We ran r2SCAN on Pt₂Er₃Si₃ (space group Cmcm) and found that its inverse absorption coefficient α⁻¹ at 30.4 nm from time-dependent density functional theory is 11.6 nm, its inverse absorption coefficient α⁻¹ at 58.4 nm from time-dependent density functional theory is 22.7 nm, its TD-DFT reflectivity R at λ = 30.4 nm is 2.23 % and its TD-DFT reflectivity R at λ = 58.4 nm is 3.94 %.
We ran r2SCAN on Ta3Si4 (space group I4/mmm) and found that its inverse absorption coefficient α⁻¹ at 30.4 nm from time-dependent density functional theory is 14.3 nm, its inverse absorption coefficient α⁻¹ at 58.4 nm from time-dependent density functional theory is 23.7 nm, its TD-DFT reflectivity R at λ = 30.4 nm is 0.73 % and its TD-DFT reflectivity R at λ = 58.4 nm is 30.1 %.
We ran r2SCAN on InV₅C₂ (space group Immm) and found that its inverse absorption coefficient α⁻¹ at 30.4 nm from time-dependent density functional theory is 16.6 nm, its inverse absorption coefficient α⁻¹ at 58.4 nm from time-dependent density functional theory is 9.5 nm, its TD-DFT reflectivity R at λ = 30.4 nm is 0.56 % and its TD-DFT reflectivity R at λ = 58.4 nm is 13.9 %.
When Ni2MnSi (space group Fm-3m) is calculated with r2SCAN, the inverse absorption coefficient α⁻¹ at 30.4 nm from time-dependent density functional theory is 17.4 nm, the inverse absorption coefficient α⁻¹ at 58.4 nm from time-dependent density functional theory is 9.7 nm, the TD-DFT reflectivity R at λ = 30.4 nm is 0.90 % and the TD-DFT reflectivity R at λ = 58.4 nm is 16.4 %.
When Ta₄GaTe₄Se₄ (space group F-43m) is calculated with r2SCAN, the inverse absorption coefficient α⁻¹ at 30.4 nm from time-dependent density functional theory is 22.6 nm, the inverse absorption coefficient α⁻¹ at 58.4 nm from time-dependent density functional theory is 20.7 nm, the TD-DFT reflectivity R at λ = 30.4 nm is 0.32 % and the TD-DFT reflectivity R at λ = 58.4 nm is 8.7 %.
When AlCd₂AgS₄ (space group I-42m) is calculated with r2SCAN, the inverse absorption coefficient α⁻¹ at 30.4 nm from time-dependent density functional theory is 31.0 nm, the inverse absorption coefficient α⁻¹ at 58.4 nm from time-dependent density functional theory is 17.5 nm, the TD-DFT reflectivity R at λ = 30.4 nm is 0.25 % and the TD-DFT reflectivity R at λ = 58.4 nm is 4.3 %.
We ran r2SCAN on IrCdSr₃O₆ (space group R-3c) and found that its inverse absorption coefficient α⁻¹ at 30.4 nm from time-dependent density functional theory is 14.0 nm, its inverse absorption coefficient α⁻¹ at 58.4 nm from time-dependent density functional theory is 10.2 nm, its TD-DFT reflectivity R at λ = 30.4 nm is 2.14 % and its TD-DFT reflectivity R at λ = 58.4 nm is 4.77 %.
We ran r2SCAN on Ir₅MgSc₆ (space group Immm) and found that its inverse absorption coefficient α⁻¹ at 30.4 nm from time-dependent density functional theory is 7.9 nm, its inverse absorption coefficient α⁻¹ at 58.4 nm from time-dependent density functional theory is 11.0 nm, its TD-DFT reflectivity R at λ = 30.4 nm is 3.59 %, its TD-DFT reflectivity R at λ = 58.4 nm is 7.6 % and its ratio of the absorption depth at 30.4 nm to that at 58.4 nm is 0.72.
We ran r2SCAN on Hf₃SiC (space group Cmcm) and found that its inverse absorption coefficient α⁻¹ at 30.4 nm from time-dependent density functional theory is 7.7 nm, its inverse absorption coefficient α⁻¹ at 58.4 nm from time-dependent density functional theory is 22.6 nm, its TD-DFT reflectivity R at λ = 30.4 nm is 2.47 % and its TD-DFT reflectivity R at λ = 58.4 nm is 10.1 %.
We ran r2SCAN on VOs (space group Pm-3m) and found that its inverse absorption coefficient α⁻¹ at 30.4 nm from time-dependent density functional theory is 17.0 nm, its inverse absorption coefficient α⁻¹ at 58.4 nm from time-dependent density functional theory is 5.0 nm, its TD-DFT reflectivity R at λ = 30.4 nm is 0.60 % and its TD-DFT reflectivity R at λ = 58.4 nm is 27.6 %.
When thortveitite (Sc₂Si₂O₇) is calculated with r2SCAN, the inverse absorption coefficient α⁻¹ at 30.4 nm from time-dependent density functional theory is 8.0 nm, the inverse absorption coefficient α⁻¹ at 58.4 nm from time-dependent density functional theory is 7.5 nm, the TD-DFT reflectivity R at λ = 30.4 nm is 3.22 %, the TD-DFT reflectivity R at λ = 58.4 nm is 9.9 % and the ratio of the absorption depth at 30.4 nm to that at 58.4 nm is 1.1.
When Sn₂Rh₂Ac (space group P4/nmm) is calculated with r2SCAN, the inverse absorption coefficient α⁻¹ at 30.4 nm from time-dependent density functional theory is 16.4 nm, the inverse absorption coefficient α⁻¹ at 58.4 nm from time-dependent density functional theory is 10.3 nm, the TD-DFT reflectivity R at λ = 30.4 nm is 0.73 % and the TD-DFT reflectivity R at λ = 58.4 nm is 5.5 %.